Simulation summary

Formula  Case  Functional  Remark  Result
InGaZnO4 in a low-density amorphous state at 5.24 g/cm³  O atom (of a hydroxyl; neighbours Ga at 1.96 Å (which has 4 O), Zn at 2.04 Å (5 O), In at 2.52 Å (6 O); H at 0.984 Å; 0.98 Å from the defect) at interstitial H (charge +1; as a hydroxyl; nearest metals Ga at 2.4 Å, Zn at 2.5 Å, In at 2.9 Å, Zn at 2.9 Å and Zn at 3.0 Å), 1 eV broadening applied, energy calibrant: measured ZnO peak  LAK with a full core hole on r²SCAN geometries  such values missed their lab check; a learned potential made the glass; includes a lasting rearrangement of the glass  oxygen K-edge photoabsorption onset (defined by σ reaching 0.25 Mb) 534.01 eV; O K-edge XAS intensity-weighted average energy (IWAE, 528–548 eV) 539.32 eV; position of the only O K-edge absorption peak 537.0 eV
amorphous In-Ga-Zn-O (In:Ga:Zn = 3:2:1)  O atom (neighbours Ga at 1.89 Å (which has 4 O), In at 2.22 Å (6 O), Zn at 2.25 Å (5 O), In at 2.46 Å (6 O), In at 2.54 Å (4 O); 3.01 Å from the defect) at an O vacancy (charge 0; the missing O was bonded to 1 In, 1 Ga and 1 Zn; nearest metals In at 1.8 Å, Ga at 2.5 Å, Zn at 2.6 Å, Zn at 2.7 Å and In at 3.3 Å), 1 eV broadening applied, energy calibrant: measured ZnO peak  LAK with a full core hole on r²SCAN geometries  such values missed their lab check; a learned potential made the glass; it may ionize in a larger cell  oxygen K-edge photoabsorption onset (defined by σ reaching 0.25 Mb) 531.12 eV; O K-edge XAS intensity-weighted average energy (IWAE, 528–548 eV) 538.15 eV; 1st peak energy in O K-XANES (of 4 peaks) 533.5 eV; hν at the 2nd of 4 O K-edge absorption maxima 535.5 eV; O K-edge absorption peak energy (3rd of 4 peaks) 537.3 eV; location of the 4th of 4 maxima in the O K-edge absorption cross-section 541.2 eV
a-InGaO (In:Ga = 2:1)  O atom (neighbours Ga at 1.87 Å (which has 4 O), Ga at 1.88 Å (4 O), In at 2.15 Å (5 O); 1.97 Å from the defect) at an O vacancy (charge 0; the missing O was bonded to 3 In and 1 Ga; nearest metals In at 1.7 Å, In at 2.0 Å, Ga at 2.2 Å, In at 2.7 Å and Ga at 3.3 Å), 1 eV broadening applied, energy calibrant: measured ZnO peak  r²SCAN with a full core hole  such values missed their lab check; a learned potential made the glass; includes a lasting rearrangement of the glass  oxygen K-edge photoabsorption onset (defined by σ reaching 0.25 Mb) 532.47 eV; O K-edge XAS intensity-weighted average energy (IWAE, 528–548 eV) 538.79 eV; 1st peak energy in O K-XANES (of 2 peaks) 534.6 eV; hν at the 2nd of 2 O K-edge absorption maxima 540.5 eV